Computed values

harmonic transition-state theory on optB88-vdW//rev-vdW-DF2 predicts that the reaction Ru(chd)(CO)3* + O* → Ru(cyclo[CH2CHCHCHCHCH])(CO)3* + OH* on Ru(0001) precovered with 7.5 O per nm² (1.59 nm² cell, chd: 1,3-cyclohexadiene) (remark: the same calculation in rev-vdW-DF2 missed its lab check on clean surfaces' barriers; may be too fast, as any rise to the separated fragments isn't counted) has a log10 of the forward rate constant in s⁻¹ at 200 °C, per site at unit coverages of -0.7, a log10 of the forward rate constant in s⁻¹ at 300 °C, per site at unit coverages of 1.9 and a log10 of the forward rate constant in s⁻¹ at 400 °C, per site at unit coverages of 3.7.
harmonic transition-state theory on rev-vdW-DF2 predicts that the decomposition of surface-bound CCH2CH2C to surface-bound CCH2CHC and hydrogen adatom on Ir(211) (remark: this method missed its lab check on barriers) has a log10 of the rate constant of the forward reaction in s⁻¹ at 200 °C of 4.4, a log10 of the rate constant of the forward reaction in s⁻¹ at 300 °C of 6.0, a log10 of the rate constant of the forward reaction in s⁻¹ at 400 °C of 7.0 and a log₁₀(k_−1/s⁻¹), reverse step, per site with θ = 1 for each reacting adsorbate, T = 300 °C of 4.0.
harmonic transition-state theory on optB88-vdW//rev-vdW-DF2 predicts that the decomposition step of surface-bound cyclic CCHCH(O)CHCHCH to cyclic CCCH(O)CHCHCH plus adsorbed H on Mo(321) (remark: the same calculation in rev-vdW-DF2 missed its lab check on barriers) has a log10 of the rate constant of the forward reaction in s⁻¹ at 200 °C of 11.7, a log10 of the rate constant of the forward reaction in s⁻¹ at 300 °C of 12.1, a log10 of the rate constant of the forward reaction in s⁻¹ at 400 °C of 12.3 and a log₁₀(k_−1/s⁻¹), reverse step, per site with θ = 1 for each reacting adsorbate, T = 300 °C of 3.3.
harmonic transition-state theory on optB88-vdW//rev-vdW-DF2 predicts that Rh(CH2CHCH2)3* → Rh(CH2CHCH2)2* + CH2CHCH2* on NH/Rh(111) (NH precoverage = 5.7 nm⁻²) (periodic surface cell of 1.57 square nanometres) (remark: the same calculation in rev-vdW-DF2 missed its lab check on clean surfaces' barriers; no saddle, and the path may rise further; may be too fast, as any rise to the separated fragments isn't counted) has a log10 of the rate constant of the forward reaction in s⁻¹ at 200 °C of 4.2, a log10 of the rate constant of the forward reaction in s⁻¹ at 300 °C of 5.7 and a log10 of the rate constant of the forward reaction in s⁻¹ at 400 °C of 6.8.
harmonic transition-state theory on rev-vdW-DF2 gives the decomposition of surface-bound SiHN(CH3)2 to surface-bound N(CH3)2 and SiH on silicon-terminated CoSi2(111) (remark: this method missed its lab check on barriers) a log10 of the rate constant of the forward reaction in s⁻¹ at 200 °C of 8.5, a log10 of the rate constant of the forward reaction in s⁻¹ at 300 °C of 9.3, a log10 of the rate constant of the forward reaction in s⁻¹ at 400 °C of 9.9 and a log₁₀(k_−1/s⁻¹), reverse step, per site with θ = 1 for each reacting adsorbate, T = 300 °C of 9.8.
harmonic transition-state theory on optB88-vdW//rev-vdW-DF2 predicts that the elementary step CHCHCHC* + * → CCHCHC* + H* on θ-CuAl2(001) with Al termination (remark: the same calculation in rev-vdW-DF2 missed its lab check on barriers) has a log10 of the rate constant of the forward reaction in s⁻¹ at 200 °C of 1.1, a log10 of the rate constant of the forward reaction in s⁻¹ at 300 °C of 3.2, a log10 of the rate constant of the forward reaction in s⁻¹ at 400 °C of 4.8 and a log₁₀(k_−1/s⁻¹), reverse step, per site with θ = 1 for each reacting adsorbate, T = 300 °C of 5.6.
harmonic transition-state theory on RPBE//rev-vdW-DF2 predicts that the reaction Ni(CH2CHCH2)(Cp)* + H* → Ni(CH2CHCH2)* + CpH* on Ni/Si-terminated NiSi(111) (remark: the path may rise further; the barrier may be far too high, as the path may not begin at the reactant's lowest pose; only an estimate, as no saddle converged) has a log10 of the forward rate constant in s⁻¹ at 200 °C, per site at unit coverages of -4.2, a log10 of the forward rate constant in s⁻¹ at 300 °C, per site at unit coverages of -1.2, a log10 of the forward rate constant in s⁻¹ at 400 °C, per site at unit coverages of 0.9 and a log₁₀(k_−1/s⁻¹), reverse step, per site with θ = 1 for each reacting adsorbate, T = 300 °C of -13.5.
harmonic transition-state theory on rev-vdW-DF2 gives scission of surface-bound CH2C(O)O into surface-bound CH2 and CO2 on Cu(111) (remark: this method missed its lab check on barriers) a log10 of the rate constant of the forward reaction in s⁻¹ at 200 °C of 3.4, a log10 of the rate constant of the forward reaction in s⁻¹ at 300 °C of 5.3, a log10 of the rate constant of the forward reaction in s⁻¹ at 400 °C of 6.7 and a log₁₀(k_−1/s⁻¹), reverse step, per site with θ = 1 for each reacting adsorbate, T = 300 °C of 6.4.
harmonic transition-state theory on RPBE//rev-vdW-DF2 gives splitting of chemisorbed MoO2Cl into adsorbed MoO2 and a chlorine adatom on Si-terminated MoSi2(112) with the tetragonal structure (remark: the surface itself rearranges) a log10 of the rate constant of the forward reaction in s⁻¹ at 200 °C of 8.4, a log10 of the rate constant of the forward reaction in s⁻¹ at 300 °C of 9.1, a log10 of the rate constant of the forward reaction in s⁻¹ at 400 °C of 9.6 and a log₁₀(k_−1/s⁻¹), reverse step, per site with θ = 1 for each reacting adsorbate, T = 300 °C of 5.2.
harmonic transition-state theory on optB88-vdW//rev-vdW-DF2 gives the reaction CHC* → C2* + H* on N-terminated ε-TaN(10-11) (remark: the same calculation in rev-vdW-DF2 missed its lab check on barriers) a log10 of the rate constant of the forward reaction in s⁻¹ at 200 °C of 4.6, a log10 of the rate constant of the forward reaction in s⁻¹ at 300 °C of 6.1, a log10 of the rate constant of the forward reaction in s⁻¹ at 400 °C of 7.2 and a log₁₀(k_−1/s⁻¹), reverse step, per site with θ = 1 for each reacting adsorbate, T = 300 °C of 1.6.
harmonic transition-state theory on optB88-vdW//rev-vdW-DF2 gives CO2* ⟶ CO* + O* at the Al-terminated (110) facet of γ-phase TiAl (remark: the same calculation in rev-vdW-DF2 missed its lab check on barriers) a log10 of the rate constant of the forward reaction in s⁻¹ at 200 °C of 13.0, a log10 of the rate constant of the forward reaction in s⁻¹ at 300 °C of 13.1, a log10 of the rate constant of the forward reaction in s⁻¹ at 400 °C of 13.1, a log₁₀(k_−1/s⁻¹), reverse step, per site with θ = 1 for each reacting adsorbate, T = 300 °C of -3.0 and a base-10 logarithm of the reactive sticking coefficient at 300 °C of 0.0.
harmonic transition-state theory on rev-vdW-DF2 gives dissociation of adsorbed SiH2OC(CH3)(CHC(CH3)(O)) into adsorbed SiHOC(CH3)(CHC(CH3)(O)) and an adsorbed H atom on the (111) surface of Ni (remark: this method missed its lab check on barriers) a log10 of the rate constant of the forward reaction in s⁻¹ at 200 °C of 13.0, a log10 of the rate constant of the forward reaction in s⁻¹ at 300 °C of 13.1, a log10 of the rate constant of the forward reaction in s⁻¹ at 400 °C of 13.1 and a log₁₀(k_−1/s⁻¹), reverse step, per site with θ = 1 for each reacting adsorbate, T = 300 °C of 9.4.
harmonic transition-state theory on rev-vdW-DF2 gives Al(CH3)2ClF* → Al(CH3)2Cl* + F* on the Al-terminated RuAl(100) surface (remark: this method missed its lab check on barriers) a log10 of the rate constant of the forward reaction in s⁻¹ at 200 °C of 5.8, a log10 of the rate constant of the forward reaction in s⁻¹ at 300 °C of 6.7, a log10 of the rate constant of the forward reaction in s⁻¹ at 400 °C of 7.4 and a log₁₀(k_−1/s⁻¹), reverse step, per site with θ = 1 for each reacting adsorbate, T = 300 °C of 9.7.